rev-vdW-DF2 predicts that a two-dimensional structure of MoReS2Se2 (space group Cm) (thickness of 2 layers) (remark: doubtful) has a workfunction of 4.75 eV.

GGA-PBE gives an As substitutional on S (site 2 of 2) in Mg3S2Se (space group P3m1) (1 of 8 replaced) a largest local spin magnetic moment μ_spin of 0.324 μB.

GGA-PBE predicts that a Ca substitutional on Li in LiN2NaO6 (space group R-3) (1 of 4 replaced) has a lattice parameter a of 4.995 Å, a unit-cell parameter c of 16.66 Å, a mean dopant-site bond length (CN = 6) of 2.335 Å and a change in cell volume per atom of 4.921 %.

GGA-PBE predicts that the (110) facet of Na2HgSn intermetallic (space group F-43m) (7.6 Å thick) has a workfunction of 2.53 eV.

mBJ gives BiSbSe2Te (space group Cm) a harmonic mean of the directional hole effective masses of 0.153 m0.

RPBE gives Cl2I4K2Re (space group I4/mmm) (remark: doubtful: it includes the strain energy of another functional's geometry) a K2ReI6–K2ReCl6 mixing energy (Fm-3m endmembers as reference) of 10.33 meV per atom.

GGA-PBEsol predicts that Co2PtAl intermetallic (space group Pmmm) has a polycrystalline Poisson's ratio ν (Hill average) of 0.321, a longitudinal sound speed in the polycrystalline material of 5.326 km s⁻¹, an isotropic aggregate VS of 2.735 km s⁻¹ and a Debye temperature from elastic wave velocities of 395.6 K.

GGA-PBE gives a neutral As-site vacancy in As2BaOTi2 (space group P4/mmm) (24-atom host supercell) a DOS near EF (about ±0.4 eV) of 0.677 states/eV per atom.

GGA-PBEsol gives the (010) surface of SnGe2N4 (space group P21/m) (6.4 Å film) (remark: doubtful: it includes the strain energy of another functional's geometry) a surface energy γ of 1.75 J/m^2.

GGA-PBEsol predicts that a neutral Zr-site vacancy (site 2 of 2) in hafnium zirconium titanium nitride (HfZr2TiN4) (space group Pmm2) (32-atom simulation cell, with respect to the elemental phases) has a ΔEf of 3.60 eV.

GGA-PBE predicts that the (100) facet of tantalum niobium carbide (Ta2NbC3) (space group C2/m) (20.0 Å thick) has a workfunction of 3.40 eV.

rSCAN gives a two-dimensional structure of Cl18Pb2SiZn3 an ionisation energy of 8.13 eV.